Crystal; Symmetry; System; Functional; Remark; Result
Cu2Al2Te3S; C2; Si on Al's site; r²SCAN+rVV10 with HSE06 band edges; -; emission width at 300 K (hole capture at charge 0) 0.33 eV
majindeite (Mg₂Mo₃O₈); -; Re incorporated on the Mo sublattice; r²SCAN with HSE06 band edges; further charges may be stable; emission width at 300 K (hole capture at charge 0) 0.47 eV
orthorhombic Ba3 C1 F7 O3 Sc1; Cmcm; Mg incorporated on the Sc sublattice; r²SCAN with HSE06 band edges; -; emission width at 300 K (electron capture at charge 0) 0.77 eV
Ca4LaO(BO3)3; Cm; Ca on La's site; r²SCAN with HSE06 band edges; further charges may be stable; emission width at 300 K (electron capture at charge 0) 0.78 eV